[r²SCAN+rVV10] BiMnIn2Se6 (C2/c): mean atoms-in-molecules (AIM) charge on Bi = 1.18 e, mean atoms-in-molecules (AIM) charge on Mn = 1.21 e, mean atoms-in-molecules (AIM) charge on In = 1.13 e, mean atoms-in-molecules (AIM) charge on Se = -0.78 e
[DFT-r2SCAN] rhombohedral TiInSe2 (R-3m): occupied Se 4p band centre relative to EF = -3.56 eV
[DFT-r2SCAN] BaCoIrGe2 (I-4m2): rigidity modulus = 43.0 GPa, modulus of elasticity = 107 GPa, lateral contraction ratio ν = 0.24, density = 8.59 g/cm³, incompressibility K = 64.4 GPa, elastic anisotropy (universal index) = 1.1
[DFT-r2SCAN] Sr3Ni2Zn4 (C2/m): stiffness matrix element C11 = 57.8 GPa, stiffness matrix element C12 = 32.0 GPa, stiffness matrix element C13 = 30.8 GPa, stiffness matrix element C22 = 65.1 GPa, stiffness matrix element C23 = 39.1 GPa, stiffness matrix element C33 = 62.3 GPa
[DFT-r2SCAN] monoclinic SnCo2La2GeC (Cm): PDOS(EF) of germanium 4p orbitals per eV per atom of Ge = 0.32, PDOS(EF) of carbon 2p orbitals per eV per atom of C = 0.20
[r²SCAN+U] orthorhombic Fe3Ba3O8 (Amm2): volume = 14 A^3/atom
[DFT-r2SCAN] orthorhombic SnGa2Sr (Pnma): Drude plasma frequency = 2.68 eV, rms electron group velocity at EF = 5.16 ×10⁵ m/s, ρλ = 39.7 ×10⁻¹⁶ Ω m², lowest free-carrier plasma energy = 1.63 eV, plasma frequency along the direction where it is highest = 3.98 eV, resistivity × MFP along the best axis = 20.3 ×10⁻¹⁶ Ω m²
[r²SCAN+U] hexagonal HfMn2Ba3O9 (P63/mmc): net magnetization = 0.0 μ_B/atom
[DFT-r2SCAN] orthorhombic SnInAu2 (Pmmn): interband part of Im ε(ω) at a photon energy of 0.5 eV = 89, interband part of Im ε(ω) at a photon energy of 0.75 eV = 55, interband part of Im ε(ω) at a photon energy of 1 eV = 47, interband part of Im ε(ω) at a photon energy of 1.25 eV = 45, interband part of Im ε(ω) at a photon energy of 1.5 eV = 42, interband part of Im ε(ω) at a photon energy of 2 eV = 25
[DFT-r2SCAN] Ba2LaNbO6 (Pn-3): energy spacing of the two uppermost valence bands = 0.00 eV
[DFT-HSE06] monoclinic CaTiVP3O12 (Cc): theoretical band gap = 2.6 eV
[DFT-r2SCAN] orthorhombic Au10Cu2Ca (Fmmm): Bader volume averaged over Ca sites = 13.7 Å³, Bader volume averaged over Cu sites = 11.5 Å³, Bader volume averaged over Au sites = 19.7 Å³
[DFT-r2SCAN] orthorhombic Pd5Sc6 (Cmmm): CIELAB lightness L* = 75, a* (CIELAB colour) = 0.00, b* value = 29, C* (CIELAB color) = 29
[DFT-r2SCAN] TiTa6Rh (Amm2): electric field gradient Vzz at Ti = 0.44 ×10²¹ V/m², quadrupole asymmetry parameter for titanium = 0.88, modulus of the titanium nuclear quadrupole coupling e²Qq/h = 2.62 MHz, highest nuclear quadrupole resonance frequency of titanium = 0.515 MHz, electric field gradient Vzz at Rh = 10.2 ×10²¹ V/m², quadrupole asymmetry parameter for rhodium = 0.23
[r²SCAN shifted to the HSE06 gap+SOC] monoclinic BiSrSe3 (C2/m): theoretical optical absorption onset relative to Eg = 0.04 eV, direct absorption edge (α = 10 μm⁻¹) = 1.31 eV, ideal solar conversion efficiency of a 0.5 micron thick PV cell without phonon-assisted absorption = 31.7 %
[r²SCAN+rVV10] monoclinic TiPd2Te3 (P21/m): reflectance at 450 nm = 47 %, reflectance at 550 nm = 45 %, reflectance at 633 nm = 43 %, reflectance at 650 nm = 42 %